Calculated properties

At the r²SCAN level, monoclinic CNa₂O₃ shows a computed Eg (direct) of 4.884 eV.
According to GGA-PBE, AlMnO₃ [P-1] (under biaxial strain of +2.4% in the (001) plane, other dimensions fixed) has an average nearest-neighbor distance of 1.903 Å, a minimum first-shell coordination distance d_min of Mn of 1.895 Å and a maximum first-shell bond length around manganese of 2.268 Å.
At the MACE-MPA-0 (machine-learned potential) level, La₂O₃ [Pbcn] shows a ΔE (vs. Ia-3 phase) of 70.69 meV/atom.
According to r²SCAN, CN₂Ti₃ [Immm] ((010) biaxial strain, ε = -2.4%) has a cell parameter a of 2.945 Å, a b lattice parameter of 4.310 Å, a cell parameter along the c axis of 8.860 Å, a ρ_calc of 5.423 g/cm³, an average nearest-neighbor distance of 2.077 Å and a minimum first-shell coordination distance d_min of C of 2.075 Å.